Computed values

Calculations on LaYIr4 (space group F-43m) with mBEEF (remark: doubtful: it includes the strain energy of another functional's geometry) yield a formation energy from the elements of -0.8 eV per atom.
Calculations on Ba2ZrS2Se2 (space group I4/mmm) with WC (remark: doubtful: it includes the strain energy of another functional's geometry) yield a formation energy from the elements of -1.9 eV per atom.